(001)-oriented CrNbP surface in Pnma, orthorhombic, outermost layer Nb, subsurface P by r2SCAN => site-projected magnetic moment of the outermost Cr atoms 2.42 μ_B
TiCu2Se3 in C2/m, monoclinic, Ti vacancy defect, under the most favorable growth conditions for the defect by r2SCAN with HSE06 band edges (remark: further charges may be stable) => formation energy (EF = Eg/2) 1.54 eV